| compound | system | method | remark | result |
|---|---|---|---|---|
| amorphous Ge0.26As0.05Te0.44Se0.25 | - | r2SCAN+rVV10 | a learned potential made the glass | average Born dynamical charge of arsenic 1.09 e; average Born dynamical charge of germanium 2.25 e; average Born dynamical charge of selenium -1.59 e; average Born dynamical charge of tellurium -0.54 e |
| amorphous As–Te–Se (40 at.% As, 20 at.% Te and 40 at.% Se) | - | r2SCAN+rVV10 | a learned potential made the glass; its conductivities tend to be high | amorphous limit of thermal conductivity (Cahill–Pohl) at 300 K 0.25 W m-1 K-1; κ_min (Cahill-Pohl, high-T limit) 0.26 W m-1 K-1; longitudinal sound velocity 2.18 km s⁻¹; shear wave speed 1.15 km s⁻¹ |
| amorphous Al74B26 oxide | - | DFT-r2SCAN | a learned potential made the glass | low-frequency dielectric constant 7.067 |
| amorphous La–O (40 at.% La and 60 at.% O) | titanium replacing lanthanum (Ti_La), site average | DFT-r2SCAN | the same calculation in HSE06 failed its lab check; a learned potential made the glass | transition level ε(+/0) measured from the VBM 3.08 eV; transition level ε(0/−) measured from the VBM 3.27 eV |
| amorphous Ge0.39Se0.53S0.08 | - | r2SCAN+rVV10 | a learned potential made the glass | mass density (ρ) 4.263 g/cm3; Young's modulus (Y) 21.788 GPa; average coordination number 2.747; average bond distance 2.386 angstrom; ΔEf -0.192 eV per atom |
| amorphous SiYOxNy (Si:Y = 82:18, O:N = 61:39) | - | r2SCAN+rVV10 | a learned potential made the glass | ε∞ 3.21; εs 8.35 |
| amorphous As37Sb22Te41 | - | r2SCAN+rVV10 | a learned potential made the glass; this method failed its lab check; its conductivities tend to be low | 600 K thermal conductivity by the Allen-Feldman (AF) method 0.144 W m-1 K-1 |
| amorphous Al0.84Si0.16O1.58 | - | DFT-r2SCAN | a learned potential made the glass | low-frequency dielectric constant 7.806 |
| amorphous Ni59Al22Nb12W7 | - | DFT-r2SCAN | a learned potential made the glass; some cells are partly ordered | harmonic vibrational heat capacity per unit mass at 100 K 0.206 J/(g K); harmonic vibrational heat capacity per unit mass at 150 K 0.279 J/(g K); harmonic vibrational heat capacity per unit mass at 200 K 0.317 J/(g K); harmonic vibrational heat capacity per unit mass at 250 K 0.339 J/(g K); harmonic vibrational heat capacity per unit mass at 300 K 0.352 J/(g K); harmonic vibrational heat capacity per unit mass at 400 K 0.366 J/(g K) |
| amorphous Si–C (37 at.% Si and 63 at.% C, ρ = 2.143 g/cm³) | - | r2SCAN+rVV10 | a learned potential made the glass | Young's modulus (Y) 156.929 GPa; average coordination number 3.473; average bond distance 1.827 angstrom; ΔEf 0.519 eV per atom; pressure (p) -4.782 GPa |
| amorphous Sr–Ti–O (20 at.% Sr, 20 at.% Ti and 60 at.% O) | interstitial hydrogen atom (H_i), site average | DFT-HSE06 | this method missed its lab check; a learned potential made the glass | vertical CTL (-1 → 0) vs. VBM 0.45 eV; E_CBM − ε_vert(-1→0) 4.36 eV |
| amorphous Ge0.11As0.14Te0.27Se0.48 | - | r2SCAN+rVV10 | a learned potential made the glass; its conductivities tend to be high | amorphous limit of thermal conductivity (Cahill–Pohl) at 300 K 0.23 W m-1 K-1; κ_min (Cahill-Pohl, high-T limit) 0.24 W m-1 K-1; longitudinal sound velocity 2.07 km s⁻¹; shear wave speed 1.10 km s⁻¹ |